Computed values

Compound	System	Method	Remark	Transition level above valence band of 4H-SiC (+2/0) [eV]
O vacancy with added H and F near the interface of SiO2 on the polar faces of 4H-SiC	0.9 Å into the amorphous SiO2 from interface 1, the Si face, (0001), of 4H-SiC against SiO2	HISS	one site in one model; its depth differs with its charge; the same calculation in HSE06 missed its lab check	1.55